* Na2PdP2 [Cmcm, orthorhombic]: r2SCAN+rVV10 total magnetic moment per atom 0.00 μB/atom
* SrInGeH (11-20) [P3m1, trigonal]: r2SCAN+rVV10 surface energy per unit area 0.92 J/m^2